Simulation summary

amorphous InGaZnO4, In atom (bonded to 6 O; 3.85 Å from the defect) at an O vacancy (charge 0; the missing O was bonded to 2 Ga and 1 Zn; nearest metals Ga at 1.6 Å, Ga at 1.6 Å, Zn at 2.0 Å, Zn at 3.8 Å and In at 3.8 Å) by LAK on r2SCAN geometries (remark: such values missed their lab check, which had only other elements; a learned potential made the glass) => quadrupole coupling constant C_Q of ¹¹⁵In -230 MHz
otherwise hydrogen-covered GaN(0001) surface, reaction InCH3(g) + NH2* → NH(InH(CH3))* (insertion in a surface bond) at a surface Ga atom, H coverage of 3/4 monolayer, adjacent Ga-H group, surface supercell of 1.05 nm² by ωB97M-V//r2SCAN+rVV10 (remark: not checked against measurements; the surface rearranged as it relaxed) => activation barrier from the adsorbed state 3.31 eV, ΔETS with reactants at infinite separation as reference 0.65 eV, reverse barrier 2.02 eV
gas-phase reaction Hf(OMe)3(OEt) → Hf(OH)(OMe)3 + C2H4 by CCSD(T)//PBE0-D3(BJ) (remark: not checked against measurements) => enthalpy of reaction at 298 K 58.4 kJ mol⁻¹
CHCC(O)CHC* → CCHCO* + CHC* on Ir(211) by r2SCAN+rVV10//rev-vdW-DF2 (remark: the same calculation in rev-vdW-DF2 missed its lab check) => activation energy from the adsorbed reactant 1.01 eV
gaseous AlMe2(GeH3), name: (germyl)dimethylaluminium by binary-encounter-Bethe (BEB) theory on Hartree-Fock orbitals with an ωB97M-V threshold (remark: not checked against measurements) => total electron-impact ionization cross section Q_ion(70 eV) 13.9 Å², total electron-impact ionization cross section Q_ion(100 eV) 13.0 Å², total electron-impact ionization cross section Q_ion(200 eV) 9.74 Å², total electron-impact ionization cross section Q_ion(500 eV) 5.46 Å², total electron-impact ionization cross section Q_ion(1000 eV) 3.25 Å²
reaction IrCp(CO)2* + H* → Ir(CO)2* + CpH* on Al/Ir-terminated IrAl(110) by harmonic transition-state theory on rev-vdW-DF2 (remark: this method missed its lab check on barriers; a much lower path may exist; DFT didn't follow the whole path) => log10 of the forward reaction rate per site in s⁻¹ at unit coverages and 200 °C -6.2, log10 of the forward reaction rate per site in s⁻¹ at unit coverages and 300 °C -2.8, log10 of the forward reaction rate per site in s⁻¹ at unit coverages and 400 °C -0.4, log10(k_rev/s⁻¹) at 300 °C, per site at unit coverages -4.2
amorphous silicon oxyfluoride (SiOF) whose F atomic fraction is 7% (represented by Si₃₆F₈O₆₈), reaction Si-O + HCl → Si-Cl + H-O of one molecule with one Si-O bond, for one representative 1.62 Å Si–O bond, attacked Si coordinated by 4 O, leaving O by 2 Si, Si–O–Si angle 142° by r2SCAN+rVV10 (remark: not checked against measurements; the glass is a bond-switching model) => energy of the molecular precursor state relative to the gas-phase molecule plus the empty glass -0.48 eV
lone CO molecule on a substrate-free, pristine SiO₂ sheet with the hexagonal bilayer structure, at its physisorption site by r2SCAN+rVV10 => calculated Γ-point energy gap Eg in a supercell with 84 sheet atoms 6.10 eV
the reaction CH3N(C)CH2CH(CH2)O* → CH3N(C)CH2CHCH2* + O* on Ni(111) by optB88-vdW//rev-vdW-DF2 (remark: not checked against measurements) => reaction energy relative to isolated adsorbed species, without coadsorbate interactions -0.65 eV
monoclinic HfO₂, As_Hf, charge 0, spin 1/2, about C1 symmetry, nucleus: O with 3 Hf at 2.12 to 2.19 Å, 2.46 Å from the atom with the most spin by r2SCAN on HSE06 geometries (remark: this charge is never the stable one; in a test radical the isotropic part was over 25% off the all-electron value) => Fermi contact hyperfine coupling a_iso of ¹⁷O -65.1 MHz, axial component of the ¹⁷O hyperfine tensor, (A∥ − A_iso)/2 -21.3 MHz
cubic ZrN (Fm3̄m), vacancy-mediated Ni diffusion, Zr-substitutional, in a pair with V_Zr, rich limits at Δμi = 0 or zero vacancy formation energy, whichever is reached first, without other compounds by PBEsol on r2SCAN geometries (remark: the same calculation in r2SCAN missed its lab check; diffusion in real samples may be far faster) => activation energy for diffusion including vacancy formation in the zirconium-rich limit 5.66 eV, activation energy for diffusion including vacancy formation in the nitrogen-rich limit 2.68 eV
gas-phase reaction [AlH2(SMe)]2 → 2 AlH2(SMe) by PBE0-D3(BJ) (remark: not checked against measurements) => ΔH_298K of dissociation 193.9 kJ mol⁻¹, entropy of reaction at 298 K and 1 bar 187 J/(mol K)
gaseous HfCl4(PH3), name: tetrachloro(phosphine)hafnium by ωB97M-V//ωB97X-D3(BJ) (remark: not checked against measurements) => vertical ionisation energy (VIE) 10.55 eV, adiabatic ionization energy (AIE) 9.72 eV, electron affinity (vertical) 0.64 eV, EA (adiabatic) 1.08 eV, E(neutral) − E(anion) at the anion's equilibrium geometry 1.85 eV
adlayer of Me-amd on Al-terminated RuAl(100), 1.07 nm² cell, Me-amd: N,N'-dimethylacetamidinate by RPBE//rev-vdW-DF2 (remark: not checked against measurements) => average formation energy per adsorbate at a coverage of 0.9 nm⁻², relative to gas-phase CH₄, NH₃ and H₂ 3.80 eV, average formation energy per adsorbate at a coverage of 1.9 nm⁻², relative to gas-phase CH₄, NH₃ and H₂ 3.93 eV, average formation energy per adsorbate at a coverage of 2.8 nm⁻², relative to gas-phase CH₄, NH₃ and H₂ 4.13 eV, average formation energy per adsorbate at a coverage of 3.7 nm⁻², relative to gas-phase CH₄, NH₃ and H₂ 4.76 eV
bromine–mercury neutral-atom pair in isolation, zero of energy at infinitely separated atoms, lowest electronic state obtained by scalar-relativistic r2SCAN (remark: not checked against measurements) => interaction energy at a separation of 0.35 Å 9579.7 eV, interaction energy at a separation of 0.4 Å 6612.9 eV, interaction energy at a separation of 0.45 Å 4666.4 eV, interaction energy at a separation of 0.5 Å 3320.8 eV, interaction energy at a separation of 0.6 Å 1772.1 eV, interaction energy at a separation of 0.7 Å 1025.6 eV
clean TiN(100) surface, reaction RuCp2 → C10H9Ru* + H* (by C-H scission, with the H going to the surface's N; RuCp2 = bis(cyclopentadienyl)ruthenium) at a full inhibitor layer of trimethoxy(propyl)silane (bound by Si(nPr)(OMe)3 → SiC5H13O2* + CH3O*; 1.7 per nm²), less one molecule per cell,, 1.78 nm² surface unit cell, gas-phase pressure of 10 Pa by transition-state theory on r2SCAN+rVV10 (remark: not checked against measurements; the product can fall back, so it assumes a further step that takes 1 s; with estimated vibrations) => log10(net TOF / s⁻¹) at 150 °C, without competing reactions -10.0, log10(net TOF / s⁻¹) at 250 °C, without competing reactions -10.4, log10(net TOF / s⁻¹) at 350 °C, without competing reactions -10.7
wurtzite Al₀.₆₇Sc₀.₃₃N with 8.33% La on the cation sublattice, (0001) film, +2% epitaxial strain, one Al₂₈Sc₁₆La₄N₄₈ SQS supercell by r²SCAN (remark: not checked against measurements) => low-frequency dielectric constant for E ⊥ c, clamped cell 11.55, κ33 (static, fixed strain) 16.60
interstitial H in amorphous In-Ga oxide (In:Ga = 1:5), charge +1, as a hydroxyl whose O is bonded to Ga at 1.89 Å, Ga at 2.00 Å, with the next O 2.27 Å from H by r²SCAN (remark: a learned potential made the glass; this method's wavenumbers just missed their lab check) => harmonic ν(O-H) 3705 cm-1, O-H bond length 0.967 Å, H Bader charge 0.59 e
a shorted capacitor of wurtzite Al0.67Sc0.33N (0001) between Pt(111) electrodes, 12 cation planes thick, ordered alloy with zigzag chains of the rarer cation, fcc Pt strained to fit the film, abrupt single-domain model by PBEsol on r2SCAN+rVV10 geometries (remark: the same calculation in r2SCAN+rVV10 missed its lab check; includes any change in the interface's bonding) => change in electron barrier height on polarisation reversal (pointing away from the electrode minus towards it) -0.31 eV
surface reaction MoO₂Cl₂(ads) + H(ads) → MoO₂Cl(ads) + HCl(ads) on Mo(110) by RPBE//rev-vdW-DF2 (remark: probably too high; only an estimate, as no saddle converged) => E_act vs. separately adsorbed reactants 2.32 eV
the gas-phase dissociative ionization e⁻ + TeH(OSiMe3) → TeH + OSiMe3⁺ (rearranged) + 2 e⁻ by PBE0-D3(BJ)//ωB97X-D3(BJ) (remark: not checked against measurements) => thermochemical threshold Eth(0 K) 8.57 eV
tetragonal (P42/nmc) ZrO2 with Ba on 6.25% of the cation sites and compensating vacancies on 3.12% of the O sites, clamped to the polar phase's (111) plane at -2% biaxial strain, in its own lowest orientation, one quasi-random Zr30Ba2O62 cell by r2SCAN+rVV10 (remark: not checked against measurements; the tetragonal cell is distorted, and is tetragonal only on average) => mean electronic dielectric constant 4.99
substitution step from [Sb(OH)₃] + C₅H₈O₂ to [Sb(C₅H₇O₂)(OH)₂] + H₂O in water, ligand, in any protonation state: acetylacetonate by ωB97M-V/SMD//B3LYP-D4 with 12 explicit outer waters (remark: not checked against measurements, and ωB97M-V/SMD's mean absolute error on binding constants is 1.8 log units) => log10(Keq) at T = 25 °C -1.8, standard Gibbs free energy of reaction at 25 °C 10.4 kJ mol⁻¹
La,F-codoped monoclinic HfO₂ (P21/c) with La on 12.5% of cation sites and F on 6.25% of anion sites, no applied stress, one SQS realization with cell contents Hf₂₈La₄O₆₀F₄ by r2SCAN+rVV10 => monoclinic angle 98.7 deg, volume per cation 36.04 Å³
the reaction Ru(CH2CHCHCH2)(PhEt)(g) + 8/7 chd(g) → Ru(s) + PhEt(g) + 38/21 C6H6(g) + 15/7 H2(g), PhEt: ethylbenzene, chd: 1,3-cyclohexadiene by ωB97M-V with measured sublimation enthalpies (remark: this method missed its lab check) => reaction enthalpy at 298 K -1.97 eV
Ga–O bond cleavage in Ga(OH)₂(H₂O)-OGa(OH)₂(H₂O) (a cluster model of Ga₂O₃) by HF together with H₃O⁺ in aqueous solution, via initial addition of the incoming ligand to the metal, 1 M etchant as a preformed complex, 3 added explicit waters by LC-ωPBE-D3(BJ)/SMD//B3LYP-D4 (remark: this method missed its lab check; the metal has fewer neighbors than in many solids, so may react far more easily than its film; the metal may hold too few waters; ωB97M-V's barriers on metals are below measured ones; forms with a further bridge, which can be much lower, were left out) => largest free energy barrier at 25 °C measured from the reactants or any preceding minimum 49.4 kJ mol⁻¹, base-10 logarithm of the per-bond Eyring rate in s⁻¹ at 25 °C and a pre-associated etchant concentration of 1 mol L⁻¹ 4.1
gaseous Ta(OH), name: hydroxotantalum by ωB97M-V without VV10//ωB97X-D3(BJ) (remark: not checked against measurements) => mean electronic polarisability at zero frequency 12.4 Å³
clean (111) surface of copper, reaction imidazole → N2C3H3* + H* (by N-H scission), in-plane cell area 0.88 nm² by rev-vdW-DF2//r2SCAN+rVV10 (remark: not checked against measurements) => annealed-surface reaction energy, separated reactants to adsorbed products -0.17 eV
amorphous In-Ga-Zn-O (In:Ga:Zn = 1:2:1), O atom (bonded to 2 In and 1 Ga; 3.22 Å from the defect) at an O vacancy (charge 0; the missing O was bonded to 3 In; nearest metals In at 1.8 Å, In at 2.0 Å, In at 2.6 Å, Ga at 3.4 Å and Ga at 4.0 Å) by HSE06 on r2SCAN geometries (remark: such values missed their lab check; a learned potential made the glass; includes a lasting rearrangement of the glass) => ¹⁷O NMR quadrupolar coupling parameter C_Q 5.48 MHz
Cs (Im-3m), r2SCAN structure by LAK => Sharvin conductance per unit area through the (001) plane 0.242 ×10¹⁵ S/m², Sharvin conductance per unit area through the (110) plane 0.236 ×10¹⁵ S/m², Sharvin conductance per unit area through the (111) plane 0.242 ×10¹⁵ S/m²
gaseous IrOCl2⁻, anion of: dichlorooxoiridium by ωB97M-V//ωB97X-D3(BJ) => GS spin multiplicity 3
H-covered Si(001)-2×1, reaction GeH3SiH3(g) + H* → SiH3* + GeH4(g) (exchange with a surface group; the two bonds swap partners) at a surface Ge atom next to Ge, 2.36 nm² cell by r2SCAN+rVV10 (remark: not checked against measurements) => pre-reaction adsorption energy (negative = energetically favorable) -0.35 eV, reaction energy from separated reactants to separated products -0.27 eV, ΔE (separated reactants → adsorbed products, before desorption) -0.44 eV, E_des of the gas-phase product 0.17 eV